DFT results

| Compound | Symmetry | System | Theory | Remark | Result |
|---|---|---|---|---|---|
| Ta5Mo4 | I4/mmm | (110) surface, 13.6 Å film | r2SCAN+SOC | doubtful: it includes the strain energy of another functional's geometry | γ_surf 2.8 J m⁻² |
| trirutile-type MgTa2O6 | - | Sb at the Ta position, substitution level 1/8 | LDA | doubtful: it includes the strain energy of another functional's geometry | substitution energy 5.0 eV |
| In3P2As | C2 | (100) slab, 12.6 Å thick layer | PBEsol | - | E_vac − E_CBM 4.1 eV |
| Ti4VGa5 | P4/mmm | - | PBEsol | - | minimum optical phonon frequency ω_min at the Γ point (imaginary modes negative) 68.34 cm⁻¹ |
| Pd3Ag7 | P-1 | - | r2SCAN | - | unit-cell edge length a 4.071 Å; b-axis length 5.699 Å; unit cell dimension c 7.535 Å |
| FeRhCo2 | I-4m2 | (100) slab, 7.2 Å thick layer | PBEsol+DMFT | - | maximum PM-phase persistent d-shell moment 2.745 μB; largest instantaneous d-electron local moment 2.912 μB |
| Ta2AlC MAX phase | - | In at the Ta position, substitution level 1/16 | r2SCAN | - | unit-cell edge length a 3.081 Å; unit cell dimension c 14.05 Å; average distance from the dopant site to its 3 nearest neighbors 2.473 Å; per-atom volume change ΔV/V0 1.103 % |
| Cu2NbVO6 | R3 | - | PBEsol | doubtful | reciprocal of the direction-averaged inverse hole effective mass 2.700 m_0 |
| BeTlCl3 | C2/m | (110) slab, 20.4 Å thick layer | vdW-DF2 | - | calculated minimum direct band gap 4.160 eV |
| TiAu4Zn3 | P4/mmm | Ni at the Au position, substitution level 1/16 | PBEsol | - | D(E) averaged from about 0.4 eV below to about 0.4 eV above EF 0.501 states/eV per atom |
| MgAg2Cu | I-4m2 | (100) slab, 9.8 Å thick layer | PET-OMat-S (machine-learned potential) | - | γ_surf 0.9 J m⁻² |
| Ba3Al5 | P6_3/mmc | neutral vacancy on the Ba sublattice (14-fold site), 32-atom simulation cell, Al-rich chemical potentials | vdW-DF-cx | doubtful: it includes the strain energy of another functional's geometry | formation energy E_f 1.7 eV |
| Nb2TaMo2W4 | C2/m | - | PBEsol | - | mean atomic volume 16 Å³ per atom |
| In2PbF4 | I4/mmm | two-dimensional structure, 4 monolayers | HSE06 | - | calculated band-gap energy 1.4 eV |
| Rh4PdGa5 | P4/mmm | - | PET-OMat-S (machine-learned potential) | - | mean atomic volume 14 Å³ per atom |
| CuFeCoSnGe | Pmma | - | PBEsol | - | average nearest-neighbor distance around Sn (CN = 6) 2.586 Å |
| YSc2Sb3 | I4/mmm | (100) surface, 4.2 Å film | HSE06 | doubtful: it includes the strain energy of another functional's geometry | γ_surf 0.9 J m⁻² |
| FeBiO4 | Cmmm | neutral O self-interstitial, 24-atom supercell, elemental reference states | PBEsol | doubtful | formation energy E_f 0.3 eV |
| HgZnS2 | Pmc2_1 | (010) slab, 20.7 Å thick layer | r2SCAN+D3(BJ)-ATM | - | ionization energy 5.9 eV |
| MgHf2Ni2 | - | (100) film, about 7 Å thick (on the ordered crystal's own axes), with Zr for the outermost Hf | r2SCAN | - | D(E) averaged from about 0.2 eV below to about 0.2 eV above EF 0.825 states/eV per atom |
| YSeF | P6_3/mmc | (10-10) slab, 3.5 Å thick layer | HISS+SOC | doubtful: it includes the strain energy of another functional's geometry | γ_surf 0.6 J m⁻² |
| BeHg3S4 | I-42m | (100) slab, 11.2 Å thick layer | PBEsol | - | calculated minimum direct band gap 0.812 eV |
| LaY2ScIn4 | R-3m | (10-10) slab, 7.6 Å thick layer | r2SCAN | - | calculated band-gap energy 0.0 eV |
| Rh4ZnGe2 | P4/mmm | neutral N interstitial, cell size N_atoms = 28 | r2SCAN | - | largest displacement of a host atom 0.423 Å |